First-principles data

scalar-relativistic r2SCAN run on tin–cesium neutral-atom pair in isolation, lowest state found, E(AB) − E(A) − E(B) (remark: not checked against measurements) finished: interaction energy at a separation of 1.4 Å = 68.71 eV, interaction energy at a separation of 1.5 Å = 48.62 eV, interaction energy at a separation of 1.6 Å = 34.46 eV, interaction energy at a separation of 1.8 Å = 17.16 eV, interaction energy at a separation of 2 Å = 8.340 eV, interaction energy at a separation of 2.2 Å = 3.834 eV
scalar-relativistic LDA run on an isolated pair of neutral Rh and Au atoms, lowest electronic state found, relative to the separate atoms (remark: not checked against measurements) finished: interaction energy at a separation of 1.5 Å = 25.03 eV, interaction energy at a separation of 1.6 Å = 14.50 eV, interaction energy at a separation of 1.8 Å = 3.231 eV, interaction energy at a separation of 2 Å = -1.331 eV, interaction energy at a separation of 2.2 Å = -2.919 eV, interaction energy at a separation of 2.4 Å = -3.251 eV
scalar-relativistic r2SCAN run on an isolated pair of neutral Ti and Ge atoms, lowest electronic state found, relative to the separate atoms (remark: not checked against measurements; r2SCAN's free Ti atom has a configuration that isn't the lowest in CCSD(T)) finished: interaction energy at a separation of 0.9 Å = 158.5 eV, interaction energy at a separation of 1 Å = 101.1 eV, interaction energy at a separation of 1.1 Å = 64.43 eV, interaction energy at a separation of 1.2 Å = 41.01 eV, interaction energy at a separation of 1.3 Å = 25.85 eV, interaction energy at a separation of 1.4 Å = 16.22 eV
scalar-relativistic CCSD(T) run on an isolated pair of neutral Ne and Cd atoms, lowest electronic state found, relative to the separate atoms (remark: not checked against measurements) finished: interaction energy at a separation of 0.2 Å = 8870.0 eV, interaction energy at a separation of 0.25 Å = 5456.2 eV, interaction energy at a separation of 0.3 Å = 3576.6 eV, interaction energy at a separation of 0.35 Å = 2482.2 eV, interaction energy at a separation of 0.4 Å = 1790.0 eV, interaction energy at a separation of 0.45 Å = 1303.7 eV
scalar-relativistic ωB97M-V run on technetium–iridium neutral-atom pair in isolation, lowest state found, E(AB) − E(A) − E(B) (remark: not checked against measurements; lacks spin-orbit coupling, which matters here) finished: interaction energy at a separation of 1.1 Å = 142.2 eV, interaction energy at a separation of 1.2 Å = 84.88 eV, interaction energy at a separation of 1.3 Å = 49.51 eV, interaction energy at a separation of 1.4 Å = 27.87 eV, interaction energy at a separation of 1.5 Å = 14.77 eV, interaction energy at a separation of 1.6 Å = 6.981 eV
scalar-relativistic LDA run on nitrogen–zirconium neutral-atom pair in isolation, lowest state found, E(AB) − E(A) − E(B) (remark: not checked against measurements) finished: interaction energy at a separation of 0.15 Å = 9273.3 eV, interaction energy at a separation of 0.2 Å = 5425.2 eV, interaction energy at a separation of 0.25 Å = 3488.1 eV, interaction energy at a separation of 0.3 Å = 2305.2 eV, interaction energy at a separation of 0.35 Å = 1570.1 eV, interaction energy at a separation of 0.4 Å = 1103.0 eV
scalar-relativistic ωB97M-V run on an isolated pair of neutral Li and Cr atoms, lowest electronic state found, relative to the separate atoms (remark: not checked against measurements) finished: interaction energy at a separation of 2.2 Å = -0.887 eV
scalar-relativistic PBE0 run on an isolated pair of neutral Ni and La atoms, lowest electronic state found, relative to the separate atoms (remark: not checked against measurements) finished: interaction energy at a separation of 0.3 Å = 9452.4 eV, interaction energy at a separation of 0.35 Å = 6343.8 eV, interaction energy at a separation of 0.4 Å = 4434.2 eV, interaction energy at a separation of 0.45 Å = 3110.1 eV, interaction energy at a separation of 0.5 Å = 2215.5 eV, interaction energy at a separation of 0.6 Å = 1210.4 eV